vacant N site near the boundary between Al2SiO5 and GaN(0001), 4.1 Å into the GaN from interface 1, the Ga face, (0001), of GaN against Al2SiO5, at a site bonded to 4 Ga; r2SCAN (remark: one site in one model; the same calculation in HSE06 missed its lab check); ε(+1/0) − E_VBM, GaN 2.28 eV
V_Ga near the interface of SiO2 on the polar faces of GaN, 3.3 Å into the GaN from interface 1, the Ga face, (0001), of GaN against SiO2; TASK (remark: one site in one model; a metastable level in HSE06; the defect moves or rebonds away from this site; a broken-symmetry spin state; the same calculation in HSE06 missed its lab check); ε(+2/+1) − E_VBM, GaN 0.10 eV
Ga vacancy near the interface of a HfO2 layer on a GaN(0001) substrate, 6.1 Å into the GaN from interface 1, the Ga face, (0001), of GaN against HfO2, at a site bonded to 4 N; r2SCAN (remark: one site in one model; a metastable level in HSE06; a broken-symmetry spin state; the same calculation in HSE06 missed its lab check); ε(+1/0) − E_VBM, GaN 0.10 eV
interstitial H at the interfaces of Si3N4 on both polar surfaces of GaN, 2.7 Å into the amorphous Si3N4 from interface 1, the Ga face, (0001), of GaN against Si3N4, bonded to 1 N at charge +2, bonded to 1 Si at charge -1; HSE06 (remark: one site in one model; the defect moves or rebonds away from this site; its depth differs with its charge; this method missed its lab check); ε(+1/-1) − E_VBM, GaN 2.93 eV; EC − Et (+1/-1, GaN) 0.28 eV; (+1/-1) charge transition level above the VBM of amorphous Si3N4 2.48 eV; depth of the (+1/-1) defect level below the conduction band edge of amorphous Si3N4 1.96 eV
C on Ga's site with added H near the interface of Al2O3 on GaN(0001), 5.9 Å into the GaN from interface 1, the Ga face, (0001), of GaN against Al2O3; r2SCAN (remark: one site in one model; a metastable level in HSE06; the passivant doesn't stay bonded at the defect; the same calculation in HSE06 missed its lab check); ε(+2/+1) − E_VBM, GaN 1.61 eV; ε(+1/0) − E_VBM, GaN 1.63 eV
Ga vacancy point defect near the junction of GaN(0001) and Al0.25Ga0.75N lattice-coherent with it in the plane, 4.2 Å into the GaN from interface 2, the N face, (000-1), of GaN against Al0.25Ga0.75N, at a site bonded to 4 N; r2SCAN (remark: one site in one model; the defect moves or rebonds away from this site; includes a wider rearrangement of the stack; the same calculation in HSE06 missed its lab check); ε(+3/0) − E_VBM, GaN 0.12 eV